Crystal, Space group, Case, Theory, Remark, Substitution energy [eV]
rhombohedral CuNiCo4, R3, "Rh-on-Co substitution (next to 6 Co, 3 Cu and 3 Ni), sublattice concentration 1/16", r²SCAN, -, -0.04
hexagonal MoN, P6_3/mmc, "Pb-on-Mo substitution (site 2 of 2), sublattice concentration 1/16", vdW-DF2, doubtful: it includes the strain energy of another functional's geometry, 6.30
orthorhombic ReMoW2S8, Imm2, "Bi-on-W substitution, sublattice concentration 1/4", rev-vdW-DF2, doubtful: it includes the strain energy of another functional's geometry, 6.62
tetragonal ZnCu6O8, I4/mmm, "Se-on-O substitution, sublattice concentration 1/16", r²SCAN, -, 2.77
In6GaN7, R-3, "Ti substituting for In, 1 in 12", r2SCAN+SOC, doubtful: it includes the strain energy of another functional's geometry, -2.54
pyrite PtN2, -, "Y-on-Pt substitution, sublattice concentration 1/8", BEEF-vdW, doubtful: it includes the strain energy of another functional's geometry, -2.29
monoclinic Al4Ga3BN8, Cm, "In-on-Ga substitution (site 2 of 2), sublattice concentration 1/12", PBEsol, doubtful: the cell isn't fully relaxed, 1.96
TiNiSb, F-43m, "Co substituting for Ni, 1 in 8", LDA, doubtful: it includes the strain energy of another functional's geometry, -0.55
orthorhombic GaLaCaSi, Amm2, "Ge-on-Si substitution, sublattice concentration 1/7", HSE06, -, -0.31
hexagonal CuAuBa, P-6m2, "Pt-on-Au substitution, sublattice concentration 1/8", PET-OMat-S (machine-learned potential), -, -0.02
trigonal In3Pd2, P-3m1, "Be-on-Pd substitution, sublattice concentration 1/18", PBEsol, doubtful, 1.94
Y5ScN6, C2/m, "La substituting for Y (site 3 of 3), 1 in 15", r²SCAN, -, 1.59
rhombohedral Ag3NO3Se, R3c, "Au-on-Ag substitution, sublattice concentration 1/12", r2SCAN+rVV10, -, 0.44
rhombohedral AlB3P4, R3m, "S-on-P substitution (site 3 of 4), sublattice concentration 1/16", PBEsol, -, -0.66
monoclinic ordered ZnS0.75Se0.25, Cm, "Br-on-S substitution (site 1 of 6), sublattice concentration 1/12", HSE06, doubtful: it includes the strain energy of another functional's geometry, 2.31
orthorhombic perovskite UNaO3, -, "Cl-on-O substitution (4-fold site), sublattice concentration 1/24", PBEsol, doubtful, 3.16
orthorhombic PdIrLaSb2, Cmme, "Pb-on-Sb substitution (4-fold site), sublattice concentration 1/12", r²SCAN, -, 1.12
tetragonal ZnPt6Sc, P4/mmm, "Hg-on-Zn substitution, sublattice concentration 1/4", HSE06, -, 1.61
tetragonal CrPbCs2Cl6, I4/m, "Sn-on-Pb substitution, sublattice concentration 1/4", MACE-MPA-0 (machine-learned potential), -, 0.33
InTeS, Cmcm, "Sb substituting for Te, 1 in 12", r²SCAN, -, 0.25
θ-MnN, -, "Co-on-Mn substitution, sublattice concentration 1/16", PBEsol, -, 1.25
rhombohedral SnSb2Te4, R-3m, "W-on-Sb substitution, sublattice concentration 1/8", PBEsol, doubtful: it includes the strain energy of another functional's geometry, 2.27
Sn4S5SeTe2, Pm, "Cl substituting for S (site 5 of 5), 1 in 10", r2SCAN+D3(BJ), -, -0.44
tetragonal ordered Sn0.25Si0.25Ge0.5, P-4m2, "Pb-on-Si substitution (site 1 of 2), sublattice concentration 1/8", LDA, -, 0.38
CsCl-type InRh, -, "Ta-on-Rh substitution, sublattice concentration 1/16", SG4, -, 2.36
tetragonal GaPt6Y, P4/mmm, "Pd-on-Pt substitution (next to 2 Ga, 8 Pt and 2 Y), sublattice concentration 1/24", r²SCAN, -, 0.05
trigonal ordered ZnSe0.5Te0.5, P3m1, "S-on-Te substitution (site 3 of 4), sublattice concentration 1/12", SevenNet-0+D3(BJ) (machine-learned potential), -, -0.82
orthorhombic TiCaN2, Pmmn, "P-on-N substitution (6-fold site), sublattice concentration 1/16", PET-OMat-S+D3(BJ) (machine-learned potential), -, 1.50
triclinic VTiO3, P1, "Zr-on-Ti substitution (site 3 of 4), sublattice concentration 1/8", WC, not the ground state; doubtful: it includes the strain energy of another functional's geometry, 0.05
monoclinic VBa2O4, P2_1/c, "P-on-O substitution (site 3 of 4), sublattice concentration 1/16", HSE06, doubtful: it includes the strain energy of another functional's geometry, 4.10
φ-In2Ag, -, "Hf-on-Ag substitution, sublattice concentration 1/8", HSE06, doubtful: it includes the strain energy of another functional's geometry, 0.50
Ge3N4, P31c, "Co substituting for Ge (site 1 of 2), 1 in 12", PBEsol, doubtful, 3.02